NbAu2 (I4/mmm), (001) surface, 6.0 Å film / DFT-PBEsol / work function φ 4.56 eV
TaMo2Si6 (C2/m), (100) surface, 17.8 Å film / DFT-r2SCAN / mean nearest-neighbor separation 2.552 angstrom / extent of the slab's atomic coordinates along the surface normal 17.33 angstrom / shortest interatomic contact 2.314 angstrom
orthorhombic V2O5 (Pmmn, #59) / DSH / calculated E_gap 4.82 eV; vs experiment: band gap 2.1 eV
Ni3AgAl4 (R3m), (11-20) surface, 6.8 Å film / DFT-PBEsol / electronic DOS in a window of about ±0.2 eV centered on the Fermi energy 0.933 states/eV per atom / spin polarization near the Fermi level -51.72 % / max. atomic spin moment ms 0.705 μB